Calculated properties

crystal	symmetry	functional	mean electron mass [m_e]
Cd4GeO8Si	I-4	DFT (r2SCAN)	0.28